Computed values

crystal	symmetry	system	functional	remark	energy of substitution [eV]
Y$_3$ScO$_6$	R$\bar{3}$	Ir$_{\mathrm{Sc}}$ (site 1 of 2), 1 in 4	DFT (PBEsol)	-	7.77
NpN	Fm-3m	Y substituting for Np, 1 in 16	MACE-MPA-0 (machine-learned potential)	-	-0.93
magnesium acetylide (MgC$_2$)	P4$_2$/mnm	Ru$_{\mathrm{Mg}}$, 1 in 16	BLYP	doubtful: it includes the strain energy of another functional's geometry	2.78
IrSn	P-3m1	Sb substituting for Ir, 1 in 18	DFT (PBEsol)	doubtful	1.32
La2FeAlO6	C2/m	Zn substituting for Al, 1 in 4	DFT (PBEsol)	not the ground state	4.58
Ga$_4$TeSe$_3$	Pmn2$_1$	Bi$_{\mathrm{Te}}$, 1 in 4	optPBE-vdW	doubtful	1.32
HfNi$_2$Si$_2$	P4/nmm	Ti$_{\mathrm{Hf}}$, 1 in 8	PET-OMat-S (machine-learned potential)	-	0.69
BaYSe$_2$F	P4/mmm	La$_{\mathrm{Y}}$, 1 in 8	r²SCAN+D3(BJ)+SOC	doubtful: it includes the strain energy of another functional's geometry	0.54
titanium trisulfide (TiS$_3$)	P2$_1$/m	Te$_{\mathrm{S}}$ (site 2 of 3), 1 in 24	MACE-MPA-0+D3(BJ) (machine-learned potential)	doubtful	0.86
Rb$_2$Cu$_2$TiS$_4$	P4$_2$/mcm	Hg$_{\mathrm{Cu}}$, 1 in 8	SOGGA11	doubtful: it includes the strain energy of another functional's geometry	1.41
delafossite cuprous aluminate	R$\bar{3}$m	Ni$_{\mathrm{Al}}$, 1 in 7	DFT (PBEsol)	-	5.61
Al$_8$C$_3$N$_4$	R$\bar{3}$m	Ta$_{\mathrm{Al}}$ (next to 3 C), 1 in 24	hybrid DFT (HSE06)	-	1.03
PdAu$_3$In	C2/c	Hg$_{\mathrm{In}}$, 1 in 6	DFT (r2SCAN)	-	0.87
SnPt$_3$Se$_8$	P$\bar{3}$m1	In$_{\mathrm{Pt}}$ (site 1 of 2), 1 in 9	rVV10	-	-0.01
In3Ga5As7Sb	P1	Pb substituting for Ga (site 2 of 5), 1 in 10	DFT (r2SCAN)	doubtful	1.35
RbScTe2	R-3m	Bi substituting for Te, 1 in 14	MACE-MPA-0 (machine-learned potential)	-	1.99
HfIrCuAl	F$\bar{4}$3m	vanadium dopant on a Hf site, 1 in 8	r²SCAN+SOC	-	0.84
ZrGa2-type TiAl$_2$	-	Li$_{\mathrm{Al}}$ (site 1 of 3), 1 in 24	DFT (r2SCAN)	-	0.81
Ti$_6$Ga$_2$P	P$\bar{6}$2m	Ge$_{\mathrm{Ga}}$, 1 in 6	PET-OMat-S (machine-learned potential)	-	-0.76
CaY$_2$HfP$_4$	P2/m	Sc$_{\mathrm{Hf}}$, 1 in 4	TM	doubtful: it includes the strain energy of another functional's geometry	0.07
SnGe$_3$	R$\bar{3}$m	Si$_{\mathrm{Sn}}$, 1 in 8	MACE-MPA-0 (machine-learned potential)	-	0.09
arsenic tritelluride (As$_2$Te$_3$)	P$\bar{1}$	P$_{\mathrm{Te}}$ (6-fold site), 1 in 21	rVV10	-	0.68
Mg2TiO4	Pbam	Nb substituting for Ti, 1 in 4	DFT (PBEsol)	doubtful	1.80
IrNiSi$_4$	R$\bar{3}$m	Zn$_{\mathrm{Si}}$ (4-fold site), 1 in 16	PET-OMat-S (machine-learned potential)	-	0.37
tetradymite-type Bi$_2$Se$_2$Te	-	Ge$_{\mathrm{Te}}$, 1 in 7	rVV10	-	2.11
MgYAu$_2$	P6$_3$/mmc	Cd$_{\mathrm{Mg}}$, 1 in 8	PET-OMat-S (machine-learned potential)	-	0.42
triclinic copper tungstate	-	Ta$_{\mathrm{W}}$, 1 in 4	DFT (r2SCAN)	not the ground state	-0.83
Sr$_2$CdO$_3$	Imm2	Hg$_{\mathrm{Cd}}$, 1 in 5	DFT (r2SCAN)	doubtful: it includes the strain energy of another functional's geometry	1.42
Sc$_3$SiTe$_2$	C2/m	Sn$_{\mathrm{Si}}$, 1 in 6	PET-OMAD-S (machine-learned potential)	-	0.37
scheelite-type CaMoO4	I41/a	W substituting for Ca, 1 in 4	DFT (PBEsol)	doubtful: it includes the strain energy of another functional's geometry	6.74
L12 CrPt3	Pm-3m	Ir substituting for Pt, 1 in 24	r²SCAN+rVV10	doubtful: it includes the strain energy of another functional's geometry	0.24
WVS3Se	P3m1, no. 156	Sb dopant on a S site (site 1 of 6), 1 in 18	rVV10	-	2.79